Simulation summary

r²SCAN molecular dynamics predicts that the recoil ejection of TiO from the surface of initially bare TiN(100), then modified (N replaced by O: 11.2 per nm²) (kick along the outward normal to the group TiO as a whole with ligands that it shared with its neighbours, which has 4 Ti-O and 3 O-Ti bonds to the surface and whose Ti lies 0.88 Å below the highest atom, 0.71 nm² cell at 0 K, one trajectory after a recoil of 7.328 eV, the departing fragment being the kicked atoms with any ligands that hung on them, less any that have broken away) has a peak force opposing the fragment's departure of 3.76 eV/Å and an elevation gain of the outgoing fragment where the pull-back force peaks of 0.83 angstrom.